First-principles data

1. unsupported (111) nanosheet comprising 5 cationic layers of orthorhombic Pbcn-ZrO2, orientation given for a 5.0 × 5.6 × 5.2 Å bulk cell, each surface carrying 1 adsorbed HF per 48 Å²: r2SCAN+rVV10 (remark: not checked against measurements; the Pbcn crystal isn't quite a minimum; it may have no barrier to the lower form; sensitive to the arrangement of H; only metastable) size of the vacuum-level shift from one face to the other 0.00 eV, ΔIP vs. bare film (bulk VBM reference, mean of both surfaces) 0.40 eV
2. freestanding Hf0.5Zr0.5O2 membrane with (001) faces and 6 cation layers, derived from the tetragonal P42/nmc polymorph, indexed using lattice parameters 3.6, 3.6 and 5.2 Å, alternating planes of hafnium and zirconium, uptake of 1 HCl per 26 Å² cell on each face: r2SCAN on r2SCAN+rVV10 geometries (remark: not checked against measurements; the film left that phase as it relaxed, and what it became depends on the search; sensitive to the arrangement of H) size of the vacuum-level shift from one face to the other 0.00 eV